DFT results

## As3Al2N2P3 in R3m, at 2.5 GPa
CHGNet 0.3.0 (machine-learned potential) results
V/N: 17.3 Å^3/atom

## lead hafnium tin oxide Pb₂HfSnO₆ in P4/mmm, at 10 gigapascals
DFT-PBEsol results
V/N: 13.0 Å^3/atom